Simulation summary

α-aluminium oxide (space group R-3c, No. 167), point defect W<sub>Al</sub>, μ<sub>tot</sub>(q = -3) = 0 μB, μ<sub>tot</sub>(q = -4) = 1 μB; HISS (remark: one charge is never the lowest (negative U); an unsure charge correction; a lower state was found; such values missed their lab check); vertical photoionisation energy for electron release from charge state -4: 3.23 eV; classical (Franck-Condon) emission energy for radiative hole capture at charge -4: 6.22 eV
reaction Sc(Me-amd)3* → Sc(CH3NC(CH3)NCH2)(Me-amd)2* + H* on Al/Sc-terminated Al3Sc(111) precovered with 2.5 CH3CH(CH2)CH3 per nm², 2.03 nm² cell, Me-amd: N,N'-dimethylacetamidinate; harmonic transition-state theory on rev-vdW-DF2 (remark: this method missed its lab check on clean surfaces' barriers; may be too fast, as any rise to the separated fragments isn't counted); log10 of the forward rate coefficient in s⁻¹ at 200 °C: 5.3; log10 of the forward rate coefficient in s⁻¹ at 300 °C: 6.7; log10 of the forward rate coefficient in s⁻¹ at 400 °C: 7.7; log10(s<sub>r</sub>) at 300 °C, with s<sub>r</sub> the reactive sticking coefficient without blocking by the layer: -2.2
zircon-type ZrSiO<sub>4</sub>, Y<sub>Zr</sub>–Y<sub>Zr</sub>, charge -1, spin 1/2, about Cs symmetry, nucleus: O with 1 Si at 1.62 Å, 1 Zr at 2.11 Å and 1 Y at 2.39 Å, 2.85 Å from the atom with the most spin, mean of 2 alike; r2SCAN on HSE06 geometries; eQV_zz/h at the ¹⁷O nucleus: -2.90 MHz; net spin within the atom's Voronoi cell: 0.043 electrons
amorphous In-Ga-Zn oxide (In:Ga:Zn = 2:1:2), O atom (bonded to 1 In and 2 Ga at 1.83 to 2.18 Å), defect-free, quenched sample 5; r2SCAN with semicore states (remark: such values missed their lab check; a learned potential made the glass); ¹⁷O quadrupolar coupling constant C_Q: 5.05 MHz
Ni-Al compound Ni<sub>2</sub>Al<sub>3</sub> (space group P-3m1, No. 164), free-standing wire, 1.19 nm across and running along [0001],, wire stoichiometry Al<sub>24</sub>Ni<sub>16</sub>, 40 atoms in the 1D unit cell; PBEsol on rescaled r2SCAN geometries (remark: this method missed its lab check on elements' work functions); work function: 4.56 eV
CaF2 (space group Fm-3m), vacancy of Ca, net spin 1 μB at charge +1 and 0 μB at charge 0; HSE06 (remark: one vibration describes it poorly; from an extrapolated curve; such barriers missed their lab check, and real ones can be far lower); classical electron-capture energy barrier from the crossing of the configuration-coordinate curves, initial charge +1: 2.28 eV; classical thermal barrier for hole capture from the 1D configuration-coordinate model, starting charge state 0: 0.10 eV
amorphous In-Zn-O with In:Zn = 1:5, Zn atom (bonded to 4 O; 2.41 Å from the defect) at interstitial H (charge -1; as a hydroxyl; nearest metals Zn at 2.4 Å, Zn at 2.6 Å, Zn at 2.7 Å, Zn at 2.9 Å and Zn at 3.0 Å); HSE06 on r2SCAN geometries (remark: such values missed their lab check; a learned potential made the glass; it may ionize in a larger cell; metals trap two of the electrons, and in HSE06 such forms are almost never as stable as charge +1); C_Q (e²qQ/h) of ⁶⁷Zn: 17.0 MHz
GaAlAs<sub>2</sub> (P-4m2) with a substitutional Mg concentration of 6.8×10²⁰/cm³ (6.25% of Al lattice sites), ordered alloy, neutral dopants in a periodic supercell, undoped r2SCAN lattice parameters, without SOC; HSE06 on r2SCAN geometries (remark: not checked against measurements); number of mobile holes per impurity atom: 1; calculated band gap of the pristine host: 1.825 eV
wurtzite beryllia, B<sub>Be</sub>–H<sub>i</sub>, most favourable atomic arrangement for each defect charge; HSE06 (remark: the pair may not be bound; not checked against measurements); relaxation volume of the defect with charge +2, electron chemical potential at the VBM: 3.4 Å³; relaxation volume (charge state +2, electron reservoir at the CBM): 19.4 Å³; dΔE_f/dε for (001) in-plane biaxial strain (positive in tension), q = +2, ε<sub>F</sub> = 0 at the VBM: 54 meV/%; minimum ∂E<sub>form</sub>/∂ε over orientations, uniaxial tension along [100] with lateral relaxation, charge state +2, Fermi level at E<sub>v</sub>: 18 meV/%; max ∂E<sub>form</sub>/∂ε for [100] uniaxial stress, tension positive, maximum taken over orientations, charge state q = +2, ε<sub>F</sub> = VBM: 25 meV/%
Ta (space group Im-3m), in tension along [111], other stresses relaxed; r2SCAN (remark: the structure may change to another form before the highest stress; past the first instability in r2SCAN); true stress at 20% elongation: 21.7 GPa
the reaction N2H4* + Cl* → NH2NH* + HCl* on Ir(111) precovered with 7.8 Cl per nm², 1.03 nm² cell; r2SCAN+rVV10//rev-vdW-DF2 (remark: the same calculation in rev-vdW-DF2 missed its lab check on clean surfaces' barriers; the layer rearranges into a higher form than its reference, and a lower one may exist; the barrier may be too high, as the path starts above the reactants' lowest state; the search may have missed a lower arrangement of the layer); transition-state energy relative to the separately adsorbed reactants: 1.29 eV
SiC (carborundum) (space group F-43m, No. 216), under uniaxial strain perpendicular to (110), in-plane lattice parameters fixed; HSE06 on r2SCAN geometries (remark: not checked against measurements); ideal strength under uniaxial strain (estimated at the r2SCAN peak strain): 60.5 GPa